Simulation summary

The (001) face of thallium manganese chloride (Pnma) (21.7 Å thick layer) was studied in r2SCAN+rVV10, where its net magnetization equals 1.00 μB/atom.
Within sX-LDA, a freestanding sheet of platinum disulfide (Pbca) (3-layer-thick film) is found to have an electron affinity χ of 4.04 eV.
A Te-for-S substitution (Te_S) (3-fold site) in Cs₂PbZn₂S₄ (C2/m) (1/12 substitution) was studied in GAM (remark: doubtful: it includes the strain energy of another functional's geometry), where its ΔE_sub equals 0.60 eV.
In experiments on undoped ZnO (hexagonal, P63mc), the band gap is 3.3 eV. A Ta-for-Zn substitution (Ta_Zn) in zinc oxide (1/18 substitution) was studied in vdW-DF3-opt2, where its calculated largest energy gap near the Fermi level equals 0.627 eV and its calculated highest occupied to lowest unoccupied eigenvalue gap equals 0.000 eV.
Within HSE06, Pd substituting for Al in YAlO3 (Pnma) (12.5% Pd) is found to have a calculated largest energy gap near the Fermi level of 2.865 eV, a calculated highest occupied to lowest unoccupied eigenvalue gap of 2.458 eV, a total magnetic moment per cell of 1 μB and a largest local magnetic moment (spin contribution) of 0.614 μB.
Within HSE06, Cl substituting for S (site 2 of 5) in a sheet of ZrSn4S10 (1 in 20) (remark: doubtful) is found to have a total magnetic moment per cell of 0.000 μB and a largest local magnetic moment (spin contribution) of 0.000 μB.
Within r2SCAN-L, a Li-for-Pd substitution (Li_Pd) in FeSi-type PdAl (1/16 substitution) (remark: doubtful: it includes the strain energy of another functional's geometry) is found to have a ΔE_sub of 1.08 eV.
Within N12, Ti₅NbCo₆ (Immm) is found to have a DOS near EF (about ±0.4 eV) of 0.966 states/eV per atom.
Within HISS, the (112̄0) face of Cd₃ZnS₃Te (P3m1) (4.1 Å thick layer) (remark: doubtful: it includes the strain energy of another functional's geometry) is found to have a surface energy γ of 0.21 J/m^2.
Within PBEsol, the (11-20) surface of Mo2CSi (P-6m2) (4.4 Å film) is found to have a DOS near EF (about ±0.2 eV) of 0.704 states/eV per atom.
Within r2SCAN+rVV10, a neutral Na vacancy in Cs2NaMnH6 (P-3m1) (60-atom cell) is found to have a total magnetic moment per cell of 13 μB and a largest local magnetic moment (spin contribution) of 2.177 μB.
FePTe (P2₁/c) was studied in r²SCAN, where its shortest interatomic distance equals 2.213 Å.